Within HSE06, an As_2O≡Ga• centre near the interface of Al₂O₃ on cation-terminated In₀.₅Ga₀.₅As(001) (0.5 Å into the In0.5Ga0.5As from interface 2, the lower cation-terminated (001) face of In0.5Ga0.5As against Al2O3, total charge -1, reaction: Ga-H → H in one of that atom's back bonds) (remark: one path at one site in one model; the bonds that change differ from those named; not checked against measurements) is found to have an energy of the initial state relative to the neutral passivated site alone and an electron at the conduction edge of In0.5Ga0.5As of 0.82 eV, an energy of the transition state relative to the neutral passivated site alone and an electron at the conduction edge of In0.5Ga0.5As of 2.16 eV and an energy of the final state relative to the neutral passivated site alone and an electron at the conduction edge of In0.5Ga0.5As of 1.7 eV.